DFT results

Q: What does optB86b-vdW give for a parallel WSi$_{2}$N$_{4}$ bilayer sliding from AbBcBbA BcCaCcB to AbBcBbA CaAbAaC stacking (biaxial strain of +4%, stacking sequence read from the bottom up, capital letters denote anions) (remark: not checked against measurements)?
A: The lattice constant set equal to that of the correspondingly strained monolayer is 3.025 angstrom, the change in the vacuum-to-vacuum electric potential difference, top minus bottom is -443.6 mV, the switchable P_2D (half the absolute change in vertical dipole per area) is 1.964 pC/m, the maximum lateral force per unit area during interlayer sliding is 603 MPa, the monolayer C$_{11}$^2D is 429.4 N/m and the monolayer C$_{12}$^2D is 90.0 N/m.

Q: What does optB86b-vdW give for a bilayer of ZrSSe (Se-Zr-S from the bottom) on GaSe sliding from AbbA BaC to AbbA CbA stacking (stacking written from the bottom layer up, anion sites capitalized, lattice mismatch fully accommodated by strain) (remark: not checked against measurements)?
A: The in-plane lattice constant is 3.741 angstrom, the change in the vacuum-to-vacuum electric potential difference, top minus bottom is -68.3 mV and the switchable P_2D (half the absolute change in vertical dipole per area) is 0.302 pC/m.

Q: What does DFT (LDA) give for a bilayer of WSiGeN4 (N-Si-N-W-N-Ge-N from the bottom) sliding from AbBcBbA BaAcAaB to AbBcBbA CbBaBbC stacking (sites lettered from the bottom, anions in capitals) (remark: not checked against measurements)?
A: The a (constrained to the monolayer lattice constant a$_{ML}$) is 2.932 angstrom, the change in the vacuum-to-vacuum electric potential difference, top minus bottom is 114.9 mV, the switchable P_2D (half the absolute change in vertical dipole per area) is 0.509 pC/m, the sliding barrier (out of AbBcBbA BaAcAaB stacking) is 45.36 meV per unit cell, the sliding barrier per area (out of AbBcBbA BaAcAaB stacking) is 6.091 meV/Å² and the sliding barrier (out of AbBcBbA CbBaBbC stacking) is 0.32 meV per unit cell.

Q: What does optB86b-vdW give for a MoS$_{2}$ multilayer of 6 layers stacked AbA CaC AbA BcB CaC AbA (site order: bottom to top, uppercase = anion) (remark: not checked against measurements)?
A: The a (constrained to the monolayer lattice constant a$_{ML}$) is 3.161 angstrom, the electrostatic potential offset between vacuum plateaus (top minus bottom) is -178.3 mV and the OOP 2D polarization (positive when pointing up) is -1.579 pC/m.

Task: estimate the r2SCAN+rVV10 result for a bilayer of BiTeCl (Te-Bi-Cl from the bottom) on BiTeCl (Cl-Bi-Te from the bottom) sliding from AcB CbA to AcB AcB stacking (sites lettered from the bottom, anions in capitals) (remark: not checked against measurements).
Answer: a (constrained to the monolayer lattice constant a$_{ML}$) 4.247 angstrom, magnitude of the dipole-induced potential step across an isolated BiTeCl layer on this lattice 0.980 V, interlayer binding energy (in AcB AcB stacking) 14.70 meV/Å², sliding barrier (out of AcB AcB stacking) 24.44 meV per unit cell, sliding barrier per area (out of AcB AcB stacking) 1.565 meV/Å² and sliding barrier (out of AcB CbA stacking) 15.55 meV per unit cell

Task: estimate the DFT (LDA) result for a bilayer of α-In2Se3-type Al2Se3 (fourfold side up) on α-In2Se3-type Al2Se3 (fourfold side down) sliding from AbBcA BcAaB to AbBcA CaBbC stacking (site order: bottom to top, uppercase = anion) (remark: not checked against measurements).
Answer: a (constrained to the monolayer lattice constant a$_{ML}$) 3.711 angstrom and peak interlayer shear stress (out of AbBcA BcAaB stacking) 340 MPa

Q: What does optB86b-vdW give for a 6-layer stack of WSe2 in AbA CaC AbA CaC AbA BcB stacking (sites lettered from the bottom, anions in capitals) (remark: not checked against measurements)?
A: The a (constrained to the monolayer lattice constant a$_{ML}$) is 3.297 angstrom, the electrostatic potential offset between vacuum plateaus (top minus bottom) is -51.1 mV and the OOP 2D polarization (positive when pointing up) is -0.452 pC/m.

Q: What does optB86b-vdW give for a parallel bilayer of Bi2Te3 sliding from AbCaB CaBcA to AbCaB AbCaB stacking (site order: bottom to top, uppercase = anion) (remark: not checked against measurements)?
A: The a (constrained to the monolayer lattice constant a$_{ML}$) is 4.367 angstrom.

Q: What does DFT (LDA) give for a HfSSe/SnS$_{2}$ van der Waals bilayer sliding from AbC AcB to AbC BaC stacking, upper HfSSe layer with Se facing SnS$_{2}$, S facing vacuum and Hf in between (stacking written from the bottom layer up, anion sites capitalized, lattice mismatch fully accommodated by strain) (remark: not checked against measurements)?
A: The in-plane lattice constant is 3.619 angstrom, the change in the vacuum-to-vacuum electric potential difference, top minus bottom is -181.8 mV, the switchable P_2D (half the absolute change in vertical dipole per area) is 0.805 pC/m, the sliding energy barrier from AbC BaC stacking is 23.22 meV per unit cell, the areal energy barrier to sliding, leaving the AbC BaC stacking configuration is 2.048 meV/Å² and the sliding energy barrier from AbC AcB stacking is 9.59 meV per unit cell.

Task: estimate the rev-vdW-DF2 result for a bilayer of SnSSe (S-Sn-Se from the bottom) sliding from AbC AcB to AbC BaC stacking (sites lettered from the bottom, anions in capitals) (remark: not checked against measurements).
Answer: a (constrained to the monolayer lattice constant a$_{ML}$) 3.758 angstrom, change in the vacuum-to-vacuum electric potential difference, top minus bottom -71.8 mV and switchable P_2D (half the absolute change in vertical dipole per area) 0.318 pC/m

Task: estimate the DFT (LDA) result for an antiparallel bilayer of CdI2-type ZnCl2 on GaS sliding from AbbA BaC to AbbA CbA stacking (stacking written from the bottom layer up, anion sites capitalized, lattice mismatch fully accommodated by strain) (remark: not checked against measurements).
Answer: in-plane lattice constant 3.508 angstrom, change in the vacuum-to-vacuum electric potential difference, top minus bottom 17.7 mV, switchable P_2D (half the absolute change in vertical dipole per area) 0.079 pC/m, ΔE$_{slide}$ out of AbbA BaC stacking 10.85 meV per unit cell, sliding barrier per area (out of AbbA BaC stacking) 1.018 meV/Å² and sliding barrier out of AbbA CbA stacking 9.27 meV per unit cell

Task: estimate the optB86b-vdW result for the AbbA BccB → AbbA CaaC sliding transition in GaSe-type Ga$_{2}$SeTe bilayers with Se faces at the interface (Te-Ga-Ga-Se below, Se-Ga-Ga-Te above) (site order: bottom to top, uppercase = anion) (remark: not checked against measurements).
Answer: a (constrained to the monolayer lattice constant a$_{ML}$) 3.935 angstrom, change in the vacuum-to-vacuum electric potential difference, top minus bottom 28.1 mV, switchable P_2D (half the absolute change in vertical dipole per area) 0.124 pC/m, monolayer C$_{11}$^2D 65.1 N/m and monolayer C$_{12}$^2D 14.3 N/m

Q: What does DFT (LDA) give for an antiparallel bilayer of Bi2SeTe2 sliding from AbCaB CbAcB to AbCaB AcBaC stacking (site order: bottom to top, uppercase = anion) (remark: not checked against measurements)?
A: The a (constrained to the monolayer lattice constant a$_{ML}$) is 4.226 angstrom, the change in the vacuum-to-vacuum electric potential difference, top minus bottom is -122.0 mV, the switchable P_2D (half the absolute change in vertical dipole per area) is 0.540 pC/m, the energy barrier to lateral sliding of the layers is 37.57 meV per unit cell, the E$_{barrier}$/A for interlayer sliding is 2.429 meV/Å² and the maximum lateral force per unit area during interlayer sliding is 513 MPa.

Task: estimate the optB86b-vdW result for a parallel bilayer of CdI2-type ZnBr2 on PtSe2 sliding from AbC AbC to AbC BcA stacking (sites lettered from the bottom, anions in capitals, strained to a common lattice) (remark: not checked against measurements).
Answer: in-plane lattice constant 3.719 angstrom, change in the vacuum-to-vacuum electric potential difference, top minus bottom -64.6 mV and switchable P_2D (half the absolute change in vertical dipole per area) 0.286 pC/m

Task: estimate the DFT (LDA) result for a parallel MoSi$_{2}$N$_{4}$ bilayer sliding from AbBcBbA BcCaCcB to AbBcBbA CaAbAaC stacking (biaxial strain of +2%, stacking sequence read from the bottom up, capital letters denote anions) (remark: not checked against measurements).
Answer: lattice constant set equal to that of the correspondingly strained monolayer 2.936 angstrom, change in the vacuum-to-vacuum electric potential difference, top minus bottom -351.6 mV, switchable P_2D (half the absolute change in vertical dipole per area) 1.557 pC/m, energy barrier to lateral sliding of the layers 12.08 meV per unit cell, E$_{barrier}$/A for interlayer sliding 1.618 meV/Å² and maximum lateral force per unit area during interlayer sliding 481 MPa